Compound  Space group  Case  Functional  Remark  Highest Γ-point phonon frequency [cm-1]
ZnIn2Se4  R3m  -  rVV10  without LO-TO splitting  221
HfTi2CuAu2Al3  Amm2  -  SevenNet-0 (machine-learned potential)  without LO-TO splitting  319
CaScCu2Ga2  P-3m1  -  HSE12  without LO-TO splitting  250
Cd6S3Se2Te  P31m  -  r²SCAN  without LO-TO splitting  261
B7NAs6  R3  -  GGA-PBEsol  without LO-TO splitting  811
PdAlTe4  C2/m  -0.8% biaxial strain parallel to (001)  r²SCAN  without LO-TO splitting  278
YCuMg5  P4/mmm  -  GGA-PBEsol  without LO-TO splitting  256
cobalt distannide  I4/mcm  -1.5% uniaxial deformation along [110]  GGA-PBEsol  without LO-TO splitting  233